Relaxed structures from a DFT study of these cases:
- an O vacancy with added NH near the interface of monoclinic HfO2(001) on amorphous SiO2
- an O vacancy near the interface of monoclinic HfO2(001) on amorphous SiO2

They can include metastable forms and reference structures, such as a clean host or a free molecule. Learned potentials proposed many of the starting structures, and made any amorphous part.

A periodic cell (HHf50NO177Si39), relaxed in r2SCAN:
268
Lattice="11.4649 0 0 0.1224 11.5557 0 0 0 26.6217" pbc="T T T"
O 0.528 4.084 0.049
O 10.491 1.838 0.1
O 2.881 8.648 0.092
O 7.937 8.845 0.111
O 3.447 11.324 0.084
O 1.171 6.735 0.202
O 6.152 4.168 0.296
O 2.777 2.299 0.511
O 9.647 5.303 0.531
O 0.588 9.316 0.515
O 7.45 0.255 0.626
Hf 5.674 11.41 0.694
O 5.46 7.015 0.757
Hf 3.549 6.787 0.953
Hf 9.995 9.023 0.977
Hf 0.779 2.239 1.219
Hf 7.759 4.499 1.236
Hf 9.123 0.792 1.401
Hf 4.729 3.2 1.385
Hf 2.409 10.106 1.549
Hf 0.137 5.588 1.582
O 3.611 4.903 1.745
Hf 6.828 7.992 1.678
O 1.19 0.319 1.77
O 8.31 2.695 1.801
O 5.859 9.731 1.887
O 10.636 7.361 1.999
O 5.479 1.455 2.363
O 10.136 10.696 2.4
O 0.92 3.779 2.54
O 7.754 6.171 2.461
O 3.297 8.364 2.565
O 10.817 1.756 2.738
O 8.62 8.678 2.722
O 6.3 4.031 2.818
O 1.685 6.284 2.815
O 3.868 10.98 2.766
O 3.558 2.867 3.235
O 10.338 5.126 3.233
O 8.15 0.569 3.287
O 1.259 9.749 3.279
O 5.899 7.592 3.499
Hf 0.221 0.014 3.655
Hf 7.152 2.305 3.684
Hf 2.627 4.63 3.696
Hf 9.503 6.98 3.71
Hf 4.844 9.361 3.744
Hf 3.982 1.063 4.027
Hf 1.781 7.94 4.129
Hf 8.679 10.31 4.098
Hf 10.869 3.361 4.153
Hf 6.328 5.697 4.171
O 1.945 0.807 4.397
O 6.664 10.045 4.449
O 8.863 3.051 4.499
O 4.33 5.408 4.466
O 11.235 7.57 4.56
O 5.877 1.325 5.032
O 10.562 10.559 5.05
O 1.32 3.646 5.096
O 8.234 5.938 5.114
O 3.658 8.259 5.155
O 11.158 1.478 5.338
O 4.379 10.736 5.34
O 6.61 3.793 5.382
O 2.072 6.088 5.411
O 8.959 8.397 5.371
O 3.607 2.046 5.912
O 1.374 8.967 5.93
O 8.293 11.304 5.931
O 10.508 4.388 5.959
O 5.969 6.598 6.054
Hf 1.601 1.745 6.286
Hf 8.491 4.064 6.346
Hf 10.86 8.629 6.345
Hf 6.29 10.972 6.288
Hf 3.937 6.371 6.373
Hf 9.918 0.423 6.715
Hf 5.329 2.764 6.713
Hf 3.116 9.664 6.741
Hf 0.785 5.071 6.783
Hf 7.716 7.353 6.784
O 2.127 11.445 7.02
O 8.978 2.242 7.124
O 4.373 4.545 7.127
O 6.728 9.131 7.089
O 11.322 6.862 7.228
O 6.225 1.058 7.652
O 1.664 3.36 7.704
O 10.898 10.283 7.654
O 8.59 5.66 7.767
O 4.019 7.966 7.761
O 4.795 10.533 7.919
O 0.108 1.301 7.956
O 7.03 3.638 7.993
O 2.455 5.925 8.037
O 9.364 8.207 8.034
O 8.847 0.093 8.531
O 4.311 2.459 8.547
O 2.035 9.322 8.523
O 11.16 4.716 8.617
O 6.69 7.047 8.682
Hf 7.926 1.885 8.904
Hf 5.694 8.819 8.929
Hf 1.102 11.128 8.884
Hf 3.335 4.228 8.972
Hf 10.237 6.523 9.067
Hf 4.729 0.611 9.263
Hf 0.167 2.91 9.37
Hf 7.111 5.216 9.436
Hf 9.408 9.841 9.368
Hf 2.509 7.562 9.454
O 2.721 0.326 9.607
O 7.417 9.554 9.723
O 9.644 2.46 9.86
O 5.104 4.905 9.858
O 0.537 7.102 9.913
O 11.292 10.131 10.221
O 6.612 0.853 10.252
O 2.026 3.222 10.29
O 8.972 5.395 10.406
O 4.468 7.739 10.375
O 7.34 3.306 10.538
O 5.166 10.258 10.492
O 0.466 1.012 10.57
O 2.846 5.625 10.651
O 9.698 7.931 10.728
O 4.331 1.609 11.065
O 2.146 8.772 11.122
O 8.998 10.956 11.162
O 11.254 3.882 11.261
Hf 2.343 1.246 11.487
O 6.721 6.115 11.52
Hf 9.219 3.625 11.596
Hf 4.716 5.916 11.643
Hf 7.083 10.475 11.605
Hf 0.125 8.247 11.706
Hf 6.135 2.207 11.794
Hf 3.937 9.421 11.865
Hf 10.786 11.536 11.87
Hf 1.549 4.61 12.038
N 2.924 11.081 12.336
Hf 8.413 7.028 12.372
O 7.513 8.758 12.364
O 4.997 3.869 12.484
O 1.453 6.87 12.596
O 11.03 9.821 12.728
O 9.616 1.67 12.79
O 2.532 2.904 12.837
O 7.2 0.673 12.877
O 4.024 7.695 13.007
H 2.275 10.707 13.017
O 7.588 3.084 13.061
O 9.347 4.933 13.095
O 5.447 10.503 13.102
O 10.476 7.068 13.177
O 0.594 0.72 13.284
O 3.279 5.396 13.307
Si 3.984 3.116 13.544
O 4.782 1.618 13.596
Si 2.713 6.897 13.605
Si 8.231 1.713 13.651
O 0.471 4.772 13.669
Si 10.582 5.578 13.942
Si 4.977 0.062 14.233
O 8.042 6.907 14.348
O 1.489 9.95 14.385
Si 0.701 11.406 14.628
O 3.857 3.504 15.064
O 2.282 7.49 15.057
O 3.83 11.134 15.079
O 10.664 11.07 15.16
O 8.166 1.669 15.274
O 6.082 0.242 15.393
O 10.388 5.377 15.542
O 8.909 9.095 15.533
Si 1.565 8.85 15.585
Si 8.186 7.641 15.758
O 1.429 0.473 15.877
O 11.483 8.667 16
Si 10.269 9.762 16.053
Si 6.851 1.379 16.233
O 5.971 2.743 16.437
O 6.728 7.832 16.407
Si 2.859 11.173 16.359
Si 4.582 3.596 16.491
O 2.427 9.634 16.729
O 4.753 5.179 16.762
O 9.002 6.892 16.976
Si 10.232 5.851 17.076
O 3.511 3.005 17.537
O 3.426 0.354 17.609
O 0.135 6.566 17.564
O 10.112 10.255 17.563
O 7.181 0.779 17.699
O 4.553 7.725 17.676
Si 6.074 8.313 17.788
Si 4.186 6.159 17.929
O 6.337 9.895 17.873
O 2.605 6.008 18.121
O 9.992 4.692 18.229
Si 3.069 1.73 18.406
O 1.491 1.733 18.718
Si 7.003 11.096 18.73
Si 1.184 6.378 18.771
Si 10.013 10.592 19.123
O 6.654 7.684 19.182
O 4.966 5.656 19.253
O 10.73 0.378 19.423
O 8.423 10.74 19.448
O 1.298 7.738 19.617
O 3.958 1.789 19.736
Si 10.696 4.39 19.693
O 0.646 5.184 19.719
Si 0.361 1.478 19.855
O 5.882 11.395 19.851
O 10.985 2.839 19.996
O 10.71 9.404 19.983
Si 6.136 6.424 20.054
O 7.376 5.443 20.327
Si 0.708 8.929 20.51
O 1.796 10.142 20.461
Si 4.795 0.809 20.702
O 9.795 4.885 20.945
O 1.147 1.012 21.217
O 5.845 1.705 21.53
O 5.463 6.821 21.485
O 3.651 0.015 21.569
Si 8.323 5.019 21.566
Si 2.171 11.254 21.597
O 5.224 4.191 21.987
O 0.562 8.468 22.06
O 7.754 3.594 22.158
Si 6.252 3.001 22.382
Si 5.03 5.697 22.568
O 8.284 6.196 22.704
O 1.695 10.619 23.034
O 3.536 5.826 23.104
Si 0.74 9.329 23.417
O 6.066 2.485 23.916
O 5.991 5.826 23.864
Si 7.38 6.605 24.006
O 10.761 9.796 23.953
O 10.128 0.693 24.324
O 7.099 8.168 24.265
O 11.231 2.983 24.411
O 1.701 4.682 24.361
O 8.269 10.415 24.5
O 3.533 1.434 24.586
Si 3.211 5.178 24.563
O 1.337 8.405 24.598
O 10.698 5.5 24.754
Si 9.8 10.761 24.802
Si 4.808 2.435 24.907
O 4.134 3.893 24.94
Si 0.323 4.358 25.062
Si 11.089 1.608 25.201
O 8.134 6.027 25.326
Si 7.263 9.418 25.301
O 1.125 1.067 25.662
O 3.447 6.231 25.708
O 5.932 10.205 25.723
Si 9.682 6.218 25.781
Si 2.758 1.094 25.974
O 10.137 7.728 26.003
Si 1.381 8.22 26.197
O 5.215 1.833 26.376
O 9.972 10.767 26.42

A periodic cell (HHf50NO177Si39, charge -1, net moment 1 μB), relaxed in r2SCAN:
268
Lattice="11.4649 0 0 0.1224 11.5557 0 0 0 26.6217" pbc="T T T"
O 0.528 4.081 0.049
O 10.495 1.831 0.098
O 2.877 8.646 0.089
O 7.935 8.837 0.105
O 3.451 11.321 0.079
O 1.167 6.732 0.193
O 6.159 4.168 0.286
O 2.775 2.297 0.505
O 9.646 5.302 0.521
O 0.585 9.313 0.516
O 7.453 0.248 0.625
Hf 5.675 11.409 0.704
O 5.45 7.013 0.764
Hf 3.538 6.785 0.965
Hf 9.992 9.022 0.981
Hf 0.78 2.236 1.224
Hf 7.762 4.496 1.236
Hf 9.124 0.791 1.407
Hf 4.737 3.201 1.388
Hf 0.136 5.587 1.586
Hf 2.411 10.106 1.552
O 3.609 4.895 1.732
Hf 6.825 7.987 1.681
O 1.192 0.318 1.764
O 8.315 2.692 1.793
O 5.86 9.729 1.88
O 10.632 7.357 1.989
O 5.483 1.45 2.355
O 10.138 10.693 2.394
O 0.922 3.778 2.538
O 7.755 6.169 2.454
O 3.3 8.364 2.561
O 10.818 1.753 2.736
O 8.619 8.677 2.717
O 6.3 4.027 2.807
O 1.695 6.286 2.799
O 3.874 10.981 2.757
O 3.568 2.87 3.234
O 10.343 5.128 3.231
O 8.158 0.571 3.288
O 1.264 9.752 3.277
O 5.907 7.597 3.499
Hf 0.221 0.016 3.663
Hf 7.154 2.307 3.689
Hf 2.628 4.63 3.699
Hf 9.503 6.983 3.716
Hf 4.848 9.364 3.748
Hf 3.983 1.064 4.034
Hf 1.783 7.941 4.134
Hf 8.68 10.309 4.107
Hf 10.871 3.361 4.162
Hf 6.332 5.695 4.175
O 1.945 0.812 4.387
O 4.331 5.418 4.446
O 6.664 10.055 4.439
O 8.865 3.054 4.489
O 11.237 7.576 4.548
O 5.882 1.328 5.027
O 10.565 10.564 5.047
O 1.327 3.649 5.09
O 8.238 5.942 5.108
O 3.662 8.265 5.149
O 11.161 1.482 5.336
O 4.38 10.742 5.333
O 6.612 3.796 5.364
O 2.074 6.093 5.396
O 8.962 8.403 5.362
O 3.61 2.035 5.91
O 1.376 8.963 5.927
O 8.296 11.292 5.938
O 10.511 4.38 5.961
O 5.97 6.593 6.045
Hf 1.602 1.747 6.293
Hf 10.859 8.634 6.349
Hf 6.289 10.976 6.295
Hf 8.487 4.052 6.356
Hf 3.938 6.374 6.372
Hf 9.911 0.437 6.734
Hf 5.338 2.768 6.719
Hf 3.118 9.667 6.748
Hf 0.785 5.079 6.787
Hf 7.715 7.356 6.79
O 2.121 11.441 7.006
O 8.96 2.232 7.11
O 4.361 4.541 7.097
O 6.725 9.135 7.073
O 11.32 6.867 7.212
O 6.223 1.054 7.647
O 1.664 3.362 7.694
O 10.899 10.281 7.655
O 8.595 5.656 7.758
O 4.021 7.966 7.752
O 4.794 10.529 7.912
O 0.113 1.302 7.952
O 7.019 3.638 7.965
O 2.456 5.932 8.023
O 9.364 8.208 8.026
O 4.318 2.471 8.54
O 2.041 9.327 8.523
O 8.87 0.108 8.555
O 11.189 4.74 8.616
O 6.692 7.067 8.659
Hf 5.694 8.823 8.93
Hf 1.099 11.131 8.888
Hf 7.911 1.887 8.952
Hf 3.339 4.236 8.967
Hf 10.232 6.523 9.076
Hf 4.738 0.618 9.263
Hf 0.178 2.923 9.374
Hf 7.124 5.222 9.428
Hf 9.417 9.84 9.378
Hf 2.51 7.56 9.459
O 2.72 0.334 9.581
O 7.424 9.555 9.71
O 9.65 2.559 9.768
O 5.08 4.963 9.81
O 0.535 7.114 9.905
O 6.605 0.798 10.239
O 11.308 10.13 10.226
O 2.054 3.215 10.283
O 8.973 5.439 10.417
O 4.462 7.745 10.366
O 7.239 3.411 10.498
O 5.169 10.244 10.493
O 0.465 1.014 10.572
O 2.824 5.628 10.647
O 9.707 7.947 10.722
O 4.355 1.583 11.06
O 2.148 8.756 11.13
O 9.017 10.934 11.172
O 11.265 3.84 11.261
Hf 2.374 1.244 11.465
O 6.706 6.122 11.499
Hf 9.162 3.528 11.57
Hf 4.715 5.893 11.629
Hf 7.096 10.456 11.611
Hf 0.13 8.232 11.711
Hf 6.218 2.179 11.79
Hf 3.948 9.405 11.866
Hf 10.8 11.529 11.886
Hf 1.542 4.582 12.035
Hf 8.424 6.982 12.329
O 7.523 8.727 12.344
N 2.92 11.065 12.313
O 5.024 3.865 12.458
O 1.446 6.859 12.611
O 11.053 9.809 12.74
O 9.655 1.638 12.847
O 2.557 2.884 12.83
O 7.238 0.603 12.926
H 2.202 10.687 12.916
O 4.028 7.672 13.002
O 7.577 3.052 13.137
O 9.321 4.9 13.059
O 5.447 10.477 13.108
O 10.469 7.033 13.163
O 0.612 0.695 13.303
O 3.277 5.374 13.301
Si 4.023 3.098 13.509
O 4.814 1.599 13.584
Si 2.72 6.873 13.6
Si 8.251 1.673 13.672
O 0.462 4.742 13.666
Si 10.555 5.528 13.906
Si 4.996 0.053 14.227
O 8.028 6.871 14.323
O 1.513 9.925 14.395
Si 0.72 11.377 14.638
O 3.901 3.489 15.035
O 2.306 7.462 15.064
O 3.84 11.139 15.074
O 10.686 11.038 15.183
O 8.191 1.627 15.304
O 6.08 0.224 15.414
O 10.359 5.328 15.515
O 8.938 9.048 15.498
Si 1.592 8.823 15.588
Si 8.188 7.608 15.722
O 1.436 0.443 15.899
O 11.514 8.642 16.022
Si 10.284 9.719 16.048
Si 6.864 1.358 16.239
O 6.738 7.833 16.39
Si 2.878 11.15 16.356
O 5.991 2.728 16.453
Si 4.6 3.575 16.469
O 2.462 9.607 16.729
O 4.757 5.158 16.758
Si 10.215 5.808 17.043
O 8.992 6.858 16.954
O 3.516 2.983 17.507
O 0.126 6.513 17.535
O 3.434 0.328 17.618
O 10.074 10.184 17.564
O 7.182 0.764 17.714
O 4.562 7.704 17.666
Si 6.083 8.293 17.773
Si 4.184 6.14 17.916
O 6.338 9.875 17.885
O 2.602 5.998 18.114
O 9.974 4.658 18.211
Si 3.075 1.716 18.386
O 1.496 1.732 18.703
Si 1.168 6.347 18.747
Si 7.002 11.08 18.735
Si 10.003 10.565 19.112
O 4.954 5.64 19.25
O 6.661 7.655 19.166
O 10.738 0.351 19.368
O 8.42 10.728 19.463
O 1.26 7.707 19.6
O 3.959 1.787 19.724
Si 10.683 4.361 19.67
O 0.636 5.149 19.696
Si 0.356 1.455 19.821
O 5.879 11.382 19.857
O 10.969 2.809 19.977
Si 6.131 6.405 20.041
O 10.701 9.397 19.999
O 7.365 5.418 20.317
O 1.799 10.106 20.449
Si 0.699 8.902 20.504
Si 4.788 0.803 20.691
O 9.787 4.86 20.928
O 1.131 0.981 21.187
O 5.832 1.699 21.528
O 5.462 6.811 21.473
O 3.64 0.006 21.551
Si 8.319 5.004 21.555
Si 2.162 11.231 21.576
O 5.218 4.186 21.987
O 0.564 8.444 22.057
O 7.748 3.583 22.154
Si 6.245 2.993 22.381
Si 5.029 5.694 22.565
O 8.283 6.191 22.684
O 1.69 10.604 23.016
O 3.538 5.829 23.105
Si 0.734 9.318 23.409
O 6.065 2.478 23.913
O 5.997 5.827 23.854
O 10.755 9.793 23.933
Si 7.387 6.606 23.992
O 10.131 0.689 24.319
O 7.102 8.169 24.253
O 11.234 2.978 24.412
O 1.705 4.676 24.361
O 8.269 10.412 24.493
O 3.534 1.435 24.584
Si 3.213 5.181 24.567
O 1.332 8.405 24.598
O 10.705 5.497 24.749
Si 9.8 10.756 24.796
Si 4.809 2.435 24.909
O 4.14 3.895 24.93
Si 0.327 4.354 25.064
Si 11.093 1.601 25.201
O 8.145 6.027 25.306
Si 7.262 9.417 25.299
O 1.128 1.054 25.649
O 3.447 6.233 25.709
O 5.933 10.205 25.719
Si 9.688 6.219 25.775
Si 2.758 1.091 25.973
O 10.139 7.731 25.992
Si 1.376 8.219 26.198
O 5.218 1.834 26.375
O 9.975 10.759 26.411

A periodic cell (HHf50NO177Si39, charge +1, net moment 1 μB), relaxed in r2SCAN:
268
Lattice="11.4649 0 0 0.1224 11.5557 0 0 0 26.6217" pbc="T T T"
O 0.521 4.086 0.045
O 10.478 1.842 0.096
O 2.872 8.649 0.085
O 7.927 8.851 0.113
O 3.434 11.325 0.087
O 1.166 6.737 0.203
O 6.127 4.167 0.298
O 2.767 2.3 0.509
O 9.637 5.3 0.538
O 0.579 9.315 0.505
O 7.438 0.259 0.623
O 5.456 7.015 0.747
Hf 5.664 11.41 0.677
Hf 3.545 6.787 0.932
Hf 9.986 9.024 0.968
Hf 0.767 2.24 1.211
Hf 7.74 4.501 1.228
Hf 9.112 0.795 1.393
Hf 4.706 3.197 1.378
Hf 2.394 10.104 1.541
Hf 0.123 5.589 1.575
Hf 6.815 7.998 1.672
O 1.177 0.319 1.774
O 8.291 2.697 1.804
O 3.594 4.909 1.75
O 5.839 9.733 1.887
O 10.625 7.364 2.004
O 5.461 1.458 2.368
O 10.119 10.699 2.399
O 0.901 3.78 2.538
O 7.739 6.172 2.461
O 3.278 8.361 2.564
O 10.802 1.756 2.737
O 8.605 8.678 2.723
O 6.282 4.033 2.82
O 1.658 6.28 2.829
O 3.843 10.975 2.776
O 3.527 2.859 3.23
O 10.32 5.124 3.236
O 8.131 0.568 3.285
O 1.234 9.742 3.271
O 5.878 7.586 3.495
Hf 0.201 0.008 3.645
Hf 7.129 2.301 3.675
Hf 2.608 4.626 3.689
Hf 9.487 6.976 3.701
Hf 4.824 9.356 3.738
Hf 3.962 1.061 4.021
Hf 10.848 3.361 4.144
Hf 1.762 7.941 4.12
Hf 8.658 10.311 4.088
Hf 6.308 5.695 4.162
O 1.925 0.791 4.413
O 8.842 3.048 4.504
O 4.311 5.398 4.477
O 6.644 10.041 4.453
O 11.218 7.562 4.57
O 5.854 1.317 5.039
O 10.537 10.555 5.049
O 1.297 3.641 5.099
O 8.21 5.931 5.116
O 3.637 8.25 5.159
O 11.136 1.474 5.338
O 4.359 10.727 5.349
O 6.584 3.784 5.387
O 2.053 6.084 5.423
O 8.939 8.39 5.375
O 3.584 2.054 5.908
O 1.355 8.985 5.925
O 8.269 11.305 5.931
O 10.487 4.387 5.966
O 5.949 6.595 6.056
Hf 1.581 1.745 6.276
Hf 8.468 4.06 6.336
Hf 10.843 8.627 6.334
Hf 6.27 10.97 6.282
Hf 3.922 6.363 6.367
Hf 9.894 0.423 6.701
Hf 5.308 2.75 6.71
Hf 3.099 9.658 6.736
Hf 0.761 5.072 6.774
Hf 7.698 7.344 6.775
O 8.957 2.241 7.132
O 4.353 4.534 7.145
O 6.705 9.125 7.092
O 2.138 11.456 7.058
O 11.311 6.868 7.244
O 6.2 1.054 7.666
O 1.639 3.367 7.714
O 10.875 10.284 7.651
O 8.572 5.658 7.773
O 3.995 7.963 7.768
O 0.09 1.299 7.949
O 4.772 10.528 7.933
O 7.005 3.633 7.995
O 9.342 8.2 8.038
O 2.437 5.929 8.051
O 8.823 0.09 8.53
O 1.999 9.3 8.523
O 4.258 2.423 8.555
O 11.145 4.724 8.631
O 6.659 7.034 8.687
Hf 7.896 1.877 8.895
Hf 5.676 8.809 8.914
Hf 1.073 11.114 8.868
Hf 3.312 4.213 8.962
Hf 10.221 6.526 9.068
Hf 4.695 0.59 9.283
Hf 9.381 9.837 9.346
Hf 0.127 2.907 9.351
Hf 7.098 5.205 9.425
Hf 2.482 7.549 9.437
O 2.692 0.234 9.712
O 7.394 9.547 9.715
O 9.618 2.456 9.864
O 5.087 4.878 9.861
O 0.525 7.119 9.937
O 11.261 10.123 10.216
O 6.572 0.835 10.265
O 2.01 3.161 10.304
O 8.955 5.382 10.405
O 4.426 7.721 10.39
O 0.428 1.005 10.537
O 7.314 3.291 10.54
O 5.141 10.214 10.504
O 2.822 5.588 10.65
O 9.677 7.923 10.749
O 4.294 1.592 11.099
O 2.139 8.854 11.149
O 8.961 10.947 11.145
O 11.246 3.86 11.268
Hf 2.269 1.309 11.459
O 6.705 6.101 11.531
Hf 9.201 3.635 11.59
Hf 4.712 5.857 11.643
Hf 7.054 10.463 11.587
Hf 0.102 8.247 11.729
Hf 6.128 2.187 11.805
Hf 10.74 11.522 11.831
Hf 3.936 9.299 11.855
Hf 1.53 4.606 12.049
Hf 8.394 7.032 12.382
O 7.444 8.746 12.361
N 3.057 11.123 12.446
O 5 3.852 12.498
O 1.474 6.878 12.585
O 10.998 9.834 12.729
O 9.645 1.631 12.814
O 7.199 0.65 12.904
O 2.532 2.892 12.852
O 7.613 3.054 13.045
O 4.048 7.637 13.026
O 0.738 0.627 13.131
O 9.335 4.947 13.092
O 5.39 10.539 13.081
O 10.481 7.076 13.179
O 3.261 5.354 13.31
H 3.013 11.091 13.462
O 4.809 1.621 13.63
Si 3.984 3.114 13.568
Si 2.715 6.856 13.621
Si 8.254 1.692 13.662
O 0.458 4.791 13.671
Si 10.564 5.589 13.956
Si 5.08 0.082 14.272
O 1.581 9.867 14.292
O 8.076 6.945 14.36
Si 0.785 11.322 14.503
O 3.851 3.491 15.086
O 2.3 7.44 15.075
O 3.915 11.132 15.09
O 10.743 11.071 15.06
O 8.204 1.685 15.284
O 6.174 0.222 15.425
O 8.942 9.144 15.525
O 10.38 5.389 15.551
Si 1.602 8.828 15.56
O 1.494 0.444 15.738
Si 8.223 7.689 15.769
O 11.515 8.693 15.964
Si 10.317 9.808 16.015
Si 6.903 1.396 16.265
Si 2.891 11.174 16.34
O 5.989 2.74 16.423
O 6.763 7.871 16.41
Si 4.602 3.599 16.505
O 4.781 5.183 16.748
O 2.457 9.636 16.689
O 9.05 6.95 16.982
Si 10.257 5.881 17.089
O 10.188 10.363 17.504
O 3.422 0.369 17.59
O 3.546 3.013 17.563
O 0.177 6.581 17.55
O 7.21 0.805 17.732
O 4.577 7.731 17.657
Si 6.09 8.334 17.791
Si 4.216 6.165 17.921
O 6.336 9.922 17.868
O 2.637 6.003 18.114
O 10.007 4.73 18.243
Si 3.084 1.734 18.418
O 1.505 1.738 18.717
Si 7.03 11.097 18.741
Si 1.22 6.389 18.767
Si 10.057 10.61 19.086
O 5.006 5.664 19.237
O 6.667 7.709 19.185
O 8.463 10.71 19.408
O 10.745 0.397 19.451
O 1.356 7.75 19.608
O 3.98 1.76 19.739
Si 10.716 4.415 19.706
O 0.665 5.209 19.722
Si 0.382 1.496 19.868
O 10.758 9.396 19.901
O 5.924 11.387 19.877
O 11.013 2.862 19.996
Si 6.158 6.441 20.055
O 7.403 5.47 20.334
Si 0.74 8.94 20.486
O 1.819 10.161 20.456
Si 4.822 0.797 20.719
O 9.814 4.897 20.962
O 1.179 1.031 21.222
O 5.864 1.707 21.538
O 5.465 6.827 21.479
O 3.675 0.01 21.587
Si 8.339 5.03 21.577
Si 2.191 11.262 21.604
O 5.231 4.194 21.974
O 0.555 8.49 22.037
O 7.762 3.606 22.162
Si 6.261 3.01 22.384
Si 5.029 5.697 22.556
O 8.292 6.199 22.723
O 1.698 10.622 23.034
O 3.533 5.82 23.089
Si 0.737 9.334 23.404
O 6.062 2.499 23.918
O 5.984 5.823 23.859
Si 7.371 6.6 24.013
O 10.76 9.799 23.95
O 10.118 0.695 24.321
O 7.09 8.163 24.27
O 11.228 2.983 24.406
O 1.685 4.699 24.352
Si 3.202 5.179 24.548
O 8.264 10.412 24.496
O 3.525 1.43 24.583
O 1.327 8.4 24.586
O 10.679 5.495 24.755
Si 9.794 10.761 24.796
Si 4.798 2.437 24.901
O 4.113 3.889 24.938
Si 0.313 4.361 25.055
Si 11.079 1.61 25.195
O 8.113 6.021 25.344
Si 7.257 9.417 25.296
O 1.114 1.07 25.668
O 3.442 6.232 25.695
O 5.924 10.204 25.718
Si 9.666 6.212 25.783
Si 2.748 1.095 25.969
O 10.123 7.722 26.007
Si 1.373 8.219 26.185
O 5.202 1.831 26.373
O 9.961 10.769 26.417
